First-principles data

crystal	space group	case	functional	remark	electron affinity [eV]
Rb₃NiO₂	P4₂/mnm, #136	(100) face, slab thickness = 12.5 Å	HSE06 hybrid DFT	doubtful	1.03